Calculated properties

Calculations on BaCu2(PO4)2 [#2] with r2SCAN yield a B/G ratio of 1.73, a compressional wave velocity of 5.01 km/s, a transverse wave speed cT of 2.86 km/s, a Debye sound velocity vD of 3.18 km/s, a characteristic Debye temperature Θ of 409 K and a minimum lattice thermal conductivity of 1.1 W m-1 K-1. Calculations on LaScAg2 [#123] with r2SCAN yield a distance between the nearest scandium and silver atoms of 2.92 Å and a distance between the nearest lanthanum and silver atoms of 3.35 Å. With r2SCAN, we obtain for InAl7N8 [Cm] a bulk modulus B of 199 GPa. Calculations on Ta3CSb [#63] with r2SCAN yield a second-order elastic constant C44 of 70.7 GPa, a second-order elastic constant C55 of 90.6 GPa and a second-order elastic constant C66 of 116 GPa.